Simulation summary

MACE-MPA-0 (machine-learned potential) predicts that Fe3Mn6GeSi2 in P-3m1 (remark: without LO-TO splitting) has an ω$_{max}$(Γ) of 329 cm⁻¹.
PBEsol gives YSc$_3$Ga$_3$N$_7$ in No. 160 a formation enthalpy of -1.18 eV per atom.